PET-OMAD-S (machine-learned potential) predicts that Rh6PdCu (C2) has a cell volume per atom of 13.4 Å³/atom. r2SCAN predicts that silver aluminium selenide (Ibam) has a conduction-band effective mass of 0.23 mₑ. PBEsol gives Sc3AsSeS (Imm2) a cell volume per atom of 18.8 Å³/atom. AM05 predicts that TaCo2 (Fd-3m) (+1.5% biaxial strain in the (001) plane) has a near-Fermi-level density of states (DOS, window half-width ≈ 0.2 eV) of 1.413 states/eV per atom, a spin polarization near EF of -18.45 %, a largest on-site spin moment of 0.327 μB, a strain-induced change in total energy of 7.171 meV atom⁻¹ and an average in-plane stress (σxx + σyy)/2 (tensile > 0) of 6.344 GPa.